Calculations on a surface O atom (bonded to H and 3 Mg, and to Mo of the adsorbate; 0.1 Å above the adsorbate-free surface's top heavy atom; one of 2 alike) beside the adsorbed product of the step O-H* + MoO2Cl2 → O-MoO2Cl* + HCl on hydroxylated MgO(111) surface with 13.1 bridging OH groups per nm² (coverage 1.09 per nm²) with r2SCAN on r2SCAN+rVV10 geometries (remark: the product may have lower forms) yield a ground-state QTAIM charge of O of -1.44 e and an O Bader charge (core-hole state, incl. hole charge) of -0.95 e.
Calculations on an O atom (bonded to C and V; one of 3 alike) of gaseous triisopropoxooxovanadium (VO(OiPr)3) (isolated molecule) with r2SCAN on r2SCAN+rVV10 geometries yield a ground-state QTAIM charge of O of -1.07 e and an O Bader charge (core-hole state, incl. hole charge) of -0.66 e.